Computed values

* bare TiN(100), reaction C2F3O2* + H2 → CF3COOH + H* at a full inhibitor layer of CF3COOH (bound by CF3COOH → C2O2F3* + ½ H2; 5.6 per nm²), 1.78 nm² cell, gas at 10 Pa: transition-state theory on r2SCAN+rVV10 (remark: this method missed its lab check on layers' densities and losses; a higher saddle may lie on the way; the loss may only thin the layer) log10 of the net rate per site in s⁻¹, ignoring competing reactions (150 °C) -27.6, log10 of the net rate per site in s⁻¹, ignoring competing reactions (250 °C) -20.6, log10 of the net rate per site in s⁻¹, ignoring competing reactions (350 °C) -15.9, log10 of the net rate per site in s⁻¹, ignoring competing reactions (450 °C) -12.6
* clean (0001) surface of ruthenium, (cyclopentadienyl)tris(dimethylamido)hafnium adsorbed on a full inhibitor layer of octylphosphonic acid (bound by OctPO3H2 → PC8H18O3* + ½ H2; 5.7 per nm²), less one molecule per cell,, 1.57 nm² surface unit cell: transition-state theory on r2SCAN+rVV10 (remark: not checked against measurements; the reference layer relaxed to a lower form; with estimated vibrations) log10 of the rate constant of molecular desorption in s⁻¹ (150 °C) 11.6
* SiOCH, modeled as methylated amorphous SiO₂ with 2.8 Si-CH₃ and 1.4 OH per nm², reaction O-H* + Si(NCO)4 → O-Si(NCO)3* + HNCO, 1.45 nm² surface unit cell: r2SCAN+rVV10 (remark: one patch of a glass that a learned potential made; the slab may have a lower form) Bader charge of the reacting O atom at the transition state -1.57 e, Bader charge of the reacting H atom at the transition state 0.64 e, Bader charge of the reacting Si atom at the transition state 3.30 e, Bader charge of the reacting N atom at the transition state -1.63 e
* amorphous HfO2 with 6.7 OH per nm², reaction O-H* + Hf(MeCp)2Me(OMe) → O-Hf(MeCp)2(OMe)* + CH4 (Hf(MeCp)2Me(OMe) = methoxo(methyl)bis(methylcyclopentadienyl)hafnium) at a full inhibitor layer of ethanol (bound by EtOH + OH* → C2H5O* + H2O; 5.9 per nm²), 1.19 nm² cell: r2SCAN+rVV10 (remark: not checked against measurements; a higher saddle may lie on the way; a surface atom is drawn up, over an unknown barrier; an unconfirmed saddle; one patch of a glass that a learned potential made) transition-state energy (relative to the separated reactants) 2.56 eV, activation barrier (from the adsorbed state) 3.40 eV, shift of the transition-state energy by the inhibitor (inhibited less uninhibited surface, each at its best site) 3.18 eV
* bare W(110), MoF6 adsorbed on a full inhibitor layer of butanal (bound by butanal → C4H7O* + ½ H2; 4.0 per nm²), 1.48 nm² cell: optB88-vdW//r2SCAN+rVV10 (remark: not checked against measurements; the adsorbed precursor is ionized, so this holds only at about one per cell) molecular adsorption energy (negative if bound) -1.15 eV